DFT results

Sb-doped polar orthorhombic ZrO2 (Pca2₁) with Sb on 18.8% of cation sites and charge-compensating vacancies on 4.69% of O sites, fully relaxed (zero stress), one Zr26Sb6O61 SQS realization, single ferroelectric domain, Voigt axes 1 ∥ long lattice vector and 3 ∥ P counted from fluorite; DFT-LDA (remark: not checked against measurements); stiffness tensor element c44 73 GPa; stiffness tensor element c55 64 GPa; stiffness tensor element c66 95 GPa
gas-phase reaction Hf(NMe2)3(NEt2) → HfH(NMe2)3 + EtN=CHMe; PBE0-D3(BJ); size of the imaginary frequency along the reaction coordinate at the transition state 207 1/cm; interatomic distance between carbon and hydrogen in the transition state, for the bond that breaks 2.148 Å; interatomic distance between hafnium and nitrogen in the transition state, for the bond that breaks 2.383 Å; forming Hf-H bond length in the transition state 1.945 Å
arsenic triselenide (space group C2/m, monoclinic), Ge-for-Se substitution (Ge_Se), Wyckoff position 4i, 3-fold coordinated by As at 2.64 Å on average, chemical potentials chosen to minimize the formation energy, μ_Ge = -0.49 eV and μ_Se = -0.2 eV referenced to the elements; r2SCAN+rVV10 with HSE06 band edges (remark: a lower state may be missing; not checked against measurements); charge-state 0 formation energy (EF at the VB maximum) 1.66 eV; charge-state -1 formation energy (EF at the VB maximum) 2.44 eV; charge-state -2 formation energy (EF at the VB maximum) 2.65 eV; defect formation energy E^f for a mid-gap Fermi level 1.59 eV
vacuum-separated HfO2 (-101) slab containing 8 cation layers and constructed from the monoclinic structure (space group P21/c), 5 H2O(ads) per side per cell, cell area 35 Å²; one-shot HSE06 on r2SCAN+rVV10 orbitals and geometries (remark: not checked against measurements); ΔE vs. bulk m-phase (P21/c) and free H2O at 0 K -162.3 meV per cation
otherwise clean (10-10)-oriented InN surface, reaction Mg(C5H5)2(g) + NH2* → NH(MgC5H5)* + C5H6(g) (exchange with a surface group; the two bonds swap partners) at a surface In atom, with an H-terminated N neighbour, 1.61 nm² supercell; transition-state theory on RPBE//r2SCAN+rVV10 (remark: not checked against measurements; a higher saddle may lie on the way; a lower path may exist; the saddle covers only a later part of the step; the surface rearranged as it relaxed); decadic logarithm of the kinetic constant in 1/s from the starting configuration of the reaction path at 400 °C -0.6; decadic logarithm of the kinetic constant in 1/s from the starting configuration of the reaction path at 550 °C 1.9; decadic logarithm of the kinetic constant in 1/s from the starting configuration of the reaction path at 700 °C 3.7
low-density amorphous InGaZnO4 (5.53 g/cm³), O atom (of a hydroxyl; neighbours In at 2.26 Å (which has 6 O), In at 2.30 Å (6 O), In at 2.46 Å (6 O); H at 0.970 Å; 0.97 Å from the defect) at interstitial H (charge -1; as a hydroxyl; nearest metals In at 2.5 Å, In at 2.7 Å, Zn at 2.7 Å, In at 2.7 Å and In at 2.9 Å); DFT (r2SCAN) (remark: such values missed their lab check; a learned potential made the glass; metals trap two of the electrons, and in HSE06 such forms are almost never as stable as charge +1; includes a lasting rearrangement of the glass; the sign means little, as η is near 1); ¹⁷O quadrupolar coupling constant C_Q -6.07 MHz; EFG asymmetry parameter η 0.88
fcc Rh(100) with one surface Rh vacancy per cell, surface unit cell of area 116 Å²; r2SCAN + Boltzmann transport (remark: this method missed its lab check); fraction of drift momentum lost in surface scattering, 1 - p (0 if specular) 0.635; dρ/d(1/t) per surface in the thick-film limit 4.23 μΩ cm nm; diffuse scattering cross section per defect 26.1 Å²; rise in ρd above the clean-surface value, normalised to one defect per nm² 1.74 μΩ cm nm
LiMg2Ga (space group Fm-3m, cubic), structure optimized with r2SCAN; HSE06 + Boltzmann transport with a constant mean free path (remark: not checked against measurements); Δρ⊥/ρ0 (orbital, averaged over three axes, Bλ = 100 T·nm) 2.8 %; Δρ⊥/ρ0 (orbital, averaged over three axes, Bλ = 1000 T·nm) 92 %; longitudinal orbital magnetoresistance Δρ/ρ at Bℓ = 100 T nm, averaged over three axes 1.5 %; longitudinal orbital magnetoresistance Δρ/ρ at Bℓ = 1000 T nm, averaged over three axes 32 %
ruthenium aluminide (space group Pm-3m, cubic), unsupported (100) film with a thickness of 0.75 nm, made, thickness 5 atomic layers, two Al-terminated surfaces, plus an ordered top-side F adlayer, areal density 5.6 at./nm²; PBEsol on rescaled r2SCAN geometries; DOS(EF) normalised by the number of atoms in the conductor 0.362 states/(eV atom)
silicon carbide (space group F-43m, cubic), interstitial Li atom at an intrinsic stacking fault (ISF) on (111), charge state +1, relative to its most stable bulk site on the lower-energy side of the polar fault; r2SCAN (VASP) (remark: not checked against measurements; uncertain by about 0.01 eV from the potential step across the fault); relative energy of the site coordinated by 3 C, 1.1 Å from the fault centre towards the anion-terminated face 0.362 eV; site energy at 1.4 Å from the fault center toward the cation face, next to 3 C 0.241 eV; site energy E_site for a position adjacent to 4 Si and 6 C, offset 3.5 Å from the middle of the fault toward the cation-polar face 1.408 eV; relative energy of the site coordinated by 4 C, 3.5 Å from the fault centre towards the anion-terminated face 0.234 eV; site energy at 4.1 Å from the fault center toward the cation face, next to 4 C 0.002 eV; site energy E_site for a position adjacent to 4 Si and 6 C, offset 4.1 Å from the middle of the fault toward the anion-polar face 1.645 eV
a-Al2O3 with a surface OH coverage of 7.2 per nm², reaction O-H* + BuCHCH2 → O-(BuCHCH2·H)* (BuCHCH2 = 1-hexene), lateral cell area: 1.11 nm²; r2SCAN+rVV10 (remark: not checked against measurements; one patch of a glass that a learned potential made; the slab has a lower form); reaction energy to the adsorbed products, relative to the separated reactants -1.01 eV
CHNH* → CNH* + H* on Al/Ir-terminated IrAl(110); r2SCAN+rVV10//rev-vdW-DF2 (remark: the same calculation in rev-vdW-DF2 missed its lab check); activation barrier relative to the adsorbed reactant 1.17 eV
ZB AlN containing 8.33% boron (cation basis), fully relaxed, single Al44B4N48 SQS; HSE06 on r2SCAN+rVV10 geometries (remark: not checked against measurements); valence-band maximum relative to that of the wurtzite phase, aligned at the anions -0.12 eV; CBM offset from the wurtzite phase with alignment at the anions -1.39 eV
CHC adlayer on the Si/Ti-terminated Ti5Si3(0001) surface, simulation cell of 1.44 nm² in the surface plane; rev-vdW-DF2 (remark: not checked against measurements; the surface itself rearranges; a forced packing, past saturation; the program warned about an electronic state); average formation energy per adsorbate at a coverage of 9.0 nm⁻², relative to gas-phase CH4 and H2 3.07 eV
surface step HCOOH* + Cl* → HCOO* + HCl* on the (110) face of molybdenum; optB88-vdW//rev-vdW-DF2 (remark: not checked against measurements); ΔEr (each adsorbed species calculated separately) 1.35 eV
Ti at the coincidence interface of Cu(111) with N-terminated TiN(111), one solute atom per 0.66 nm², matched at 4:3 surface cells, rotated by 30°, TiN strained by -2.4% and -2.4%; DFT (r2SCAN) (remark: this method missed its lab check; an idealized interface, with no sites tried inside the TiN; the two sides sheared, so it depends on the coverage); Rice-Wang change in work of separation per solute atom, solute on the Cu fracture surface (negative if embrittling) 2.62 eV; ΔW_sep (solute on the Cu fracture surface) 0.63 J m-2